HSE run on Na3Ag2AuF6 in C2/m, -1.6% biaxial strain in the (001) plane finished: computed direct gap E_g,dir = 3.395 eV
HSE run on MgSc2GeN4 in I-42m finished: computed direct gap E_g,dir = 4.355 eV
HLE16 run on Na3HF2 in Immm, +1.6% uniaxial strain parallel to [001] finished: computed direct gap E_g,dir = 7.166 eV
MVS run on LuGa2N3 in Imm2, lattice parameters set to LuAl2N3 values finished: computed direct gap E_g,dir = 2.622 eV
r2SCAN+D4 run on γ-InSe, -3% (0001) biaxial strain, out-of-plane dimension fixed finished: computed direct gap E_g,dir = 1.304 eV [experimental value: unstrained InSe (rhombohedral, R3m): smallest direct gap = 1.35 eV]
OFR2 run on Cd2HgZn3S6 in P3m1, -1% (10-10) biaxial strain finished: computed direct gap E_g,dir = 0.922 eV
HSE run on ScAl3N4 in P3m1 finished: computed direct gap E_g,dir = 4.336 eV
GLLB-SC run on GaAl2As3 in I-4m2, +2.4% (110) biaxial strain finished: computed direct gap E_g,dir = 1.875 eV
GAM run on BaSr5SO3Te2 in Cm finished: computed direct gap E_g,dir = 1.419 eV
SCAN run on BeZn2Se2Te in P3m1 finished: computed direct gap E_g,dir = 1.779 eV
GW (G0W0@HSE06) run on Sr5Se4Te in Immm finished: computed direct gap E_g,dir = 3.614 eV
HSE run on Ruddlesden–Popper Sr3Ti2O7 in I4/mmm finished: computed direct gap E_g,dir = 3.765 eV
r2SCAN+D3(BJ) run on CaN6 in Fddd, on the lattice of SrN6 finished: computed direct gap E_g,dir = 3.835 eV
optB86b-vdW run on HgAt2 in P42/nmc finished: computed direct gap E_g,dir = 0.213 eV
r²SCAN run on ScAlO3 in R-3 finished: computed direct gap E_g,dir = 5.088 eV
DFT-LDA run on Pb4S3Se in Pmmn finished: computed direct gap E_g,dir = 1.124 eV